{"formula": "NH3 adsorbed on Mo(110) precovered with 2.3 acac per nm²", "case": "1.75 nm² cell, acac: acetylacetonate", "xc": "RPBE//rev-vdW-DF2", "remark": "the same calculation in rev-vdW-DF2 missed its lab check on clean surfaces; the layer has a lower arrangement that the search missed; the clean surface's cell may differ in width", "change in adsorption energy relative to the clean surface (positive = weaker binding) [eV]": 0.26}
{"formula": "HBr on Al/Sc-terminated Al₃Sc(111) with 8.6 preadsorbed Br atoms/nm²", "case": "1.16 nm² cell", "xc": "rev-vdW-DF2", "remark": "this method missed its lab check on clean surfaces; an adsorbed state may be short-lived; it binds differently on the clean surface", "change in adsorption energy relative to the clean surface (positive = weaker binding) [eV]": 0.20}
{"formula": "CH3C(CH2)CH3 adsorbed on Al-terminated θ-CuAl2(001) precovered with 2.7 (Cp) per nm²", "case": "1.83 nm² cell", "xc": "rev-vdW-DF2", "remark": "this method missed its lab check on clean surfaces; the clean surface's cell may differ in width; it binds differently on the clean surface", "change in adsorption energy relative to the clean surface (positive = weaker binding) [eV]": 0.49}
{"formula": "SiH₃Cl coadsorbed with a pre-existing acetylacetonate adlayer (2.6 acac per nm²) on a Co/Si-terminated CoSi(100) slab", "case": "1.56 nm² cell, acac: acetylacetonate", "xc": "rev-vdW-DF2", "remark": "this method missed its lab check on clean surfaces; it may split as it lands; the clean surface's cell may differ in width", "change in adsorption energy relative to the clean surface (positive = weaker binding) [eV]": 1.08}
{"formula": "SiH2I2 adsorbed on Si-terminated PtSi(011) (axes b < a < c) precovered with 4.4 PF3 per nm²", "case": "1.58 nm² cell", "xc": "r2SCAN+rVV10//rev-vdW-DF2", "remark": "the same calculation in rev-vdW-DF2 missed its lab check on clean surfaces; the layer has a lower arrangement that the search missed; the search may have missed a lower arrangement of the layer; it binds differently on the clean surface", "change in adsorption energy relative to the clean surface (positive = weaker binding) [eV]": 0.15}
{"formula": "SiH₃N(CH₃)₂ on Si-terminated NbSi₂(101̄2) with 3.9 preadsorbed CH₃O per nm²", "case": "1.53 nm² cell", "xc": "rev-vdW-DF2", "remark": "this method missed its lab check on clean surfaces; an adsorbed state may be short-lived; it may split as it lands", "change in adsorption energy relative to the clean surface (positive = weaker binding) [eV]": 0.52}
{"formula": "Ni(iPr-dad)2 adsorbed on Ni/Si-terminated NiSi(111) precovered with 2.6 H per nm²", "case": "1.54 nm² cell, iPr-dad: 1,4-diisopropyl-1,4-diazabutadiene", "xc": "RPBE//rev-vdW-DF2", "remark": "the same calculation in rev-vdW-DF2 missed its lab check on clean surfaces; it binds differently on the clean surface", "change in adsorption energy relative to the clean surface (positive = weaker binding) [eV]": -0.34}
{"formula": "NiCp(NO) adsorbed on Al/Ni-terminated NiAl(110) precovered with 22.4 Ni per nm²", "case": "0.94 nm² cell", "xc": "r2SCAN+rVV10//rev-vdW-DF2", "remark": "the same calculation in rev-vdW-DF2 missed its lab check on clean surfaces; the surface itself rearranges; may include the slab's own magnetism; the layer rearranges into a higher form than its reference, and a lower one may exist; an adsorbed state may be short-lived; it binds differently on the clean surface", "change in adsorption energy relative to the clean surface (positive = weaker binding) [eV]": -1.03}
{"formula": "CH₃CHOH* on Rh(111) at an acac precoverage of 1.9 nm⁻²", "case": "1.57 nm² cell, acac: acetylacetonate", "xc": "optB88-vdW//rev-vdW-DF2", "remark": "the same calculation in rev-vdW-DF2 missed its lab check on clean surfaces; the clean surface's cell may differ in width", "change in adsorption energy relative to the clean surface (positive = weaker binding) [eV]": 0.07}
{"formula": "Ru(tmm)(CO)3 adsorbed on Ru(10-15) precovered with 8.9 NH per nm²", "case": "1.69 nm² cell, tmm: trimethylenemethane", "xc": "RPBE//rev-vdW-DF2", "remark": "the same calculation in rev-vdW-DF2 missed its lab check on clean surfaces; it may split as it lands", "change in adsorption energy relative to the clean surface (positive = weaker binding) [eV]": 3.56}
{"formula": "HI_ad on the Si termination of tetragonal WSi₂(112) already bearing F adatoms at an areal density of 14.5 nm⁻²", "case": "1.24 nm² cell", "xc": "rev-vdW-DF2", "remark": "this method missed its lab check on clean surfaces; the surface itself rearranges; the layer rearranges into a lower form than its reference; an adsorbed state may be short-lived; the layer has a lower arrangement that the search missed; may include a further rebuilding of the surface", "change in adsorption energy relative to the clean surface (positive = weaker binding) [eV]": 0.10}
{"formula": "NiCp(NO) adsorbed on Ni-terminated δ-Ni2Si(100) (axes b < a < c) precovered with 15.3 Si per nm²", "case": "1.05 nm² cell", "xc": "RPBE//rev-vdW-DF2", "remark": "the same calculation in rev-vdW-DF2 missed its lab check on clean surfaces; an adsorbate's ring lies on the surface, and has nearly left its metal; it binds differently on the clean surface", "change in adsorption energy relative to the clean surface (positive = weaker binding) [eV]": 0.32}
{"formula": "Rh(CH₂CHCH) adsorbed on the mixed aluminum/rhodium-terminated (110) face of RhAl already carrying 11.9 aluminum adatoms per square nanometer", "case": "1.01 nm² cell", "xc": "r2SCAN+rVV10//rev-vdW-DF2", "remark": "the same calculation in rev-vdW-DF2 missed its lab check on clean surfaces; it binds differently on the clean surface", "change in adsorption energy relative to the clean surface (positive = weaker binding) [eV]": -2.69}
{"formula": "RuF₅ adsorbed on CsCl-type RuSi(110), Ru/Si termination, H precoverage 10.3 nm⁻²", "case": "0.97 nm² cell", "xc": "optB88-vdW//rev-vdW-DF2", "remark": "the same calculation in rev-vdW-DF2 missed its lab check on clean surfaces; the layer rearranges into a higher form than its reference, and a lower one may exist; it may split as it lands; an adsorbed state may be short-lived", "change in adsorption energy relative to the clean surface (positive = weaker binding) [eV]": -0.01}
{"formula": "atomic I adsorbed on Si-terminated CoSi2(111) precovered with 1.3 iPr-amd per nm²", "case": "1.49 nm² cell, iPr-amd: N,N'-diisopropylacetamidinate", "xc": "rev-vdW-DF2", "remark": "this method missed its lab check on clean surfaces; the clean surface's cell may differ in width", "change in adsorption energy relative to the clean surface (positive = weaker binding) [eV]": -0.05}
{"formula": "HCOO_ad on the iridium (211) facet already bearing Cp ligands at a surface density of 1.6 nm⁻²", "case": "1.82 nm² cell", "xc": "r2SCAN+rVV10//rev-vdW-DF2", "remark": "the same calculation in rev-vdW-DF2 missed its lab check on clean surfaces; the clean surface's cell may differ in width", "change in adsorption energy relative to the clean surface (positive = weaker binding) [eV]": 0.02}
{"formula": "TaF5 adsorbed on Si-terminated TaSi2(10-12) precovered with 7.9 Cl per nm²", "case": "1.53 nm² cell", "xc": "optB88-vdW//rev-vdW-DF2", "remark": "the same calculation in rev-vdW-DF2 missed its lab check on clean surfaces; the surface itself rearranges; the layer rearranges into a lower form than its reference; may include a further rebuilding of the surface; it binds differently on the clean surface", "change in adsorption energy relative to the clean surface (positive = weaker binding) [eV]": 0.27}
{"formula": "SiHCl₃ adsorbed on Si-terminated RhSi(011) (MnP type, axes b < a < c) carrying 10.1 preadsorbed F per nm²", "case": "1.58 nm² cell", "xc": "rev-vdW-DF2", "remark": "this method missed its lab check on clean surfaces; the surface itself rearranges; the layer rearranges into a lower form than its reference; may include a further rebuilding of the surface; it binds differently on the clean surface", "change in adsorption energy relative to the clean surface (positive = weaker binding) [eV]": 0.06}
{"formula": "SiH₂I adsorbed on a silicon-terminated Mo₃Si(110) slab precovered with 14.8 fluorine atoms per nm²", "case": "1.35 nm² cell", "xc": "optB88-vdW//rev-vdW-DF2", "remark": "the same calculation in rev-vdW-DF2 missed its lab check on clean surfaces; the surface itself rearranges; the layer rearranges into a lower form than its reference; an adsorbed state may be short-lived; the layer has a lower arrangement that the search missed; may include a further rebuilding of the surface; the clean surface was searched harder than the layer", "change in adsorption energy relative to the clean surface (positive = weaker binding) [eV]": 1.44}
{"formula": "TiBr4 adsorbed on Al-terminated γ-TiAl(110) precovered with 3.7 CH3CH(CH2)CH3 per nm²", "case": "1.37 nm² cell", "xc": "rev-vdW-DF2", "remark": "this method missed its lab check on clean surfaces; the surface itself rearranges; the program warned about an electronic state; an adsorbed state may be short-lived; may include a further rebuilding of the surface; it binds differently on the clean surface", "change in adsorption energy relative to the clean surface (positive = weaker binding) [eV]": 1.96}
{"formula": "SiH₄ adsorbed on Si-terminated tetragonal MoSi₂(112) precovered with 2.4 (CH₃)₃CN per nm²", "case": "1.65 nm² cell", "xc": "RPBE//rev-vdW-DF2", "remark": "the same calculation in rev-vdW-DF2 missed its lab check on clean surfaces; the clean surface's cell may differ in width", "change in adsorption energy relative to the clean surface (positive = weaker binding) [eV]": 0.07}
{"formula": "Al(CH3CH(CH2)CH3)3 adsorbed on Al-terminated RuAl(100) precovered with 1.9 acac per nm²", "case": "1.61 nm² cell, acac: acetylacetonate", "xc": "rev-vdW-DF2", "remark": "this method missed its lab check on clean surfaces; it binds differently on the clean surface", "change in adsorption energy relative to the clean surface (positive = weaker binding) [eV]": -0.17}
{"formula": "H₂ adsorbed on a silicon-terminated NiSi₂(111) slab precovered with 13.0 nickel atoms per nm²", "case": "1.15 nm² cell", "xc": "rev-vdW-DF2", "remark": "this method missed its lab check on clean surfaces; it binds differently on the clean surface", "change in adsorption energy relative to the clean surface (positive = weaker binding) [eV]": -0.46}
{"formula": "CH3 adsorbed on Si-terminated C54-TiSi2(111) precovered with 1.7 C6H6 per nm²", "case": "1.82 nm² cell", "xc": "rev-vdW-DF2", "remark": "this method missed its lab check on clean surfaces; the clean surface's cell may differ in width", "change in adsorption energy relative to the clean surface (positive = weaker binding) [eV]": 0.02}
{"formula": "Al(CH₃)₃ adsorbed on an aluminum-terminated Al₃Ti(110) slab precovered with 6.4 iodine atoms per nm²", "case": "1.4 nm² cell", "xc": "optB88-vdW//rev-vdW-DF2", "remark": "the same calculation in rev-vdW-DF2 missed its lab check on clean surfaces; an adsorbed state may be short-lived; the layer has a lower arrangement that the search missed; it binds differently on the clean surface", "change in adsorption energy relative to the clean surface (positive = weaker binding) [eV]": 0.26}